1. Ni2Si (100)/NdZn (110) interface: r2SCAN+rVV10 work of separation 3.42 J/m², shortest distance across 2.38 Å, contact potential 1.28 eV
2. TaAs (101)/Y2S3 (10-1): r2SCAN+rVV10 with HSE06 band edges (remark: this method failed a lab check: a barrier's change between two metals on one substrate) electron barrier 0.99 eV, hole barrier 1.35 eV
3. Pm-3m Ca3PN(100) on Fm-3m RbCl(100): r2SCAN+rVV10 work of separation 0.43 J/m², shortest distance across 2.87 Å, interface dipole 0.99 eV
4. C49-structured TiSi2 (111)/V (110) interface: r2SCAN+rVV10 (remark: this method failed its lab check) work of separation 4.43 J/m², work of adhesion (at most twice the metal's surface energy) 4.43 J/m², contact angle 59 degrees
5. junction between Ge and Cd0.625Zn0.375S, strained to GaAs (110): HSE06 + SOC (remark: this method failed a lab check: barrier for electrons) electron barrier from the first layer into the second -0.278 eV
6. Sb2AsS2 (20-1) grown on Sr2Ta2O7 (010): r2SCAN+rVV10 with HSE06 band edges valence offset (film less substrate) 2.55 eV, conduction offset (film less substrate) -1.20 eV
7. film of amorphous Si0.8Y0.2O1.38N0.35 on GaN: DFT (r2SCAN) (remark: a learned potential made the glass) insulator density 2.965 g/cm³, insulator's optical permittivity 2.775
8. junction between β-AlGa0.5In0.5O3 and β-Ga2O3, strained to β-AlGa0.5In0.5O3 (001): a dielectric-dependent hybrid + SOC electron barrier from the first layer into the second -0.215 eV, calculated first layer's gap 5.130 eV, calculated second layer's gap 4.893 eV
9. RbDyS2 (0001)/BaPdS2 (010) interface: r2SCAN+rVV10 work of separation 0.57 J/m², shortest distance across 3.09 Å, interface dipole -1.54 eV
10. TeO2 (110)/CoSi2 (111) interface, which rearranged: r2SCAN+rVV10 (remark: an idealized interface; this method failed its lab check) inverse interface capacitance with relaxed ions 1.6 m²/F, added equivalent oxide thickness with relaxed ions 0.5 Å
11. AuZn (111)/YSF (0001): r2SCAN+rVV10 with HSE06 band edges (remark: this method failed a lab check: a barrier's change between two metals on one substrate) electron barrier 0.61 eV, hole barrier 2.93 eV
12. BeAl2O4 (100)/Mo (110) interface: r2SCAN+rVV10 (remark: this method failed a lab check: a work of adhesion's change between two substrates) work of separation 1.89 J/m², work of adhesion (at most twice the metal's surface energy) 1.89 J/m², contact angle 116 degrees
13. GaSb (111)A/MoSe2 (0001) interface: r2SCAN+rVV10 work of separation 0.34 J/m², shortest distance across 3.35 Å, interface dipole -0.05 eV
14. TiAl3 (112)/Cs2PbCl6 (100): r2SCAN+rVV10 with HSE06 band edges (remark: this method failed a lab check: a barrier's change between two metals on one substrate) electron barrier 0.48 eV, hole barrier 1.94 eV
15. Na_i at the Ge/Si0.25Ge0.75(001) heterointerface, 1.59×10¹⁴ per cm²: DFT (r2SCAN) (remark: the alloy is an ordered stand-in) segregation energy (from the interior of Si0.25Ge0.75) 0.02 eV, segregation energy (from the interior of Ge) -0.04 eV, partition energy (inside Ge less inside Si0.25Ge0.75) 0.06 eV
16. film of amorphous Al0.8Ta0.2O1.7 on Ga2AsP: r2SCAN with hybrid band edges (remark: a learned potential made the glass; this method failed its lab check) electron barrier 1.848 eV, hole barrier 3.433 eV
17. crystalline NbZrN2–amorphous ZrO2 interface: DFT (r2SCAN) (remark: a learned potential made the glass; this method failed its lab check) effective work function 3.587 eV
18. tetragonal BaTiO3 (100) grown on Ge (100): r2SCAN+rVV10 with dielectric-dependent hybrid r2SCAN band edges (remark: this method missed its lab check) valence offset (film less substrate) -3.26 eV, conduction offset (film less substrate) -0.23 eV; vs lab value: the interface of Ge with BaTiO3: conduction band offset 0.1 eV (in size, approximate; epitaxial a-axis film on Ge with half-monolayer Sr template)
19. ZrSi (010)/LaCuOS (101) interface: r2SCAN+rVV10 (remark: this method failed a lab check: work of separation) work of separation 1.08 J/m²
20. RhTe2–ML PtTe2 interface: r2SCAN+rVV10 with HSE06 band edges (remark: this method failed a lab check: a barrier's change between two contacts, against spectra) electron barrier 0.83 eV, hole barrier -0.179 eV
21. crystalline AgW–amorphous Al2O3 interface: r2SCAN with HSE06 band edges (remark: a learned potential made the glass; doubtful) hole barrier 4.257 eV
22. TiSb2 (110)/rhombohedral Ga2O3 (01-12): r2SCAN+rVV10 with HSE06 band edges (remark: this method failed a lab check: a barrier's change between two metals on one substrate) electron barrier 0.53 eV, hole barrier 4.11 eV
23. LaS (100)/CuGaO2 (01-12) interface: r2SCAN+rVV10 (remark: this method failed a lab check: work of separation) work of separation 1.15 J/m²
24. Sc2Si2O7 (110)/cubic C (111) interface: r2SCAN+rVV10 shortest distance across 1.44 Å
25. film of amorphous Hf0.6Mg0.4O1.37N0.15 on 4H-SiC: r2SCAN with hybrid band edges (remark: a learned potential made the glass; this method failed a lab check: barrier for electrons) electron barrier 0.706 eV
26. Fm-3m TiC(100) on R-3m KYS2(10-11): r2SCAN+rVV10 shortest distance across 2.80 Å, interface dipole 1.41 eV
27. junction between β-Al0.5In0.25Ga1.25O3 and β-Al1.25In0.5Ga0.25O3, strained to β-Al1.25In0.5Ga0.25O3 (−201): a dielectric-dependent hybrid + SOC electron barrier from the first layer into the second 0.400 eV, calculated first layer's gap 5.117 eV, calculated second layer's gap 5.589 eV
28. cubic HfO2 (111)/Zn2SnO4 (101) [spinel (111)] interface: r2SCAN+rVV10 work of separation 0.90 J/m², shortest distance across 1.86 Å, interface dipole -0.72 eV
29. IrV on amorphous Al2O3: r2SCAN with HSE06 band edges (remark: a learned potential made the glass; doubtful) hole barrier 4.132 eV
30. amorphous Si1O1.22N0.52 on monolayer MoS2: DFT (r2SCAN) (remark: a learned potential made the glass; this method failed its lab check) insulator density 2.412 g/cm³, insulator's optical permittivity 2.592
31. Pm-3m LaAlO3(110) on C2/c Nb2O5(100): r2SCAN+rVV10 with HSE06 band edges valence offset (film less substrate) 0.31 eV, conduction offset (film less substrate) 1.07 eV
32. film of amorphous SiN1.04O0.44 on Ga2AsP: r2SCAN with hybrid band edges (remark: a learned potential made the glass; this method failed its lab check) electron barrier 2.354 eV, hole barrier 1.619 eV